Crystal	Space group	Functional	Result
Hg5KCl11	C2/m	r2SCAN+rVV10	hole effective mass along [010] 2.1 m0; valence-band hole effective mass at an angle of 6° to a 5.0 m0; hole effective mass at 6° from the c* axis 10 m0
In5CoLa	P4/mmm	r2SCAN	partial DOS of La 5d states at EF per eV and La atom 0.41; partial DOS of La 4f states at EF per eV and La atom 0.14; partial DOS of Co 3d states at EF per eV and Co atom 1.05; partial DOS of In 5s states at EF per eV and In atom 0.056; partial DOS of In 5p states at EF per eV and In atom 0.22
CrCu2Te4	I-42m	r2SCAN+rVV10	modulus of the chromium nuclear quadrupole coupling e²Qq/h 3.52 MHz; Cr NQR frequency ν_NQR (highest line) 1.78 MHz; electric field gradient Vzz at Te 9.52 ×10²¹ V/m²; EFG asymmetry parameter η at the Te site 0.27
InScTl2O6	R3	r2SCAN	shortest Sc–O distance 2.08 Å; shortest In–O distance 2.14 Å; shortest Tl–O distance 2.19 Å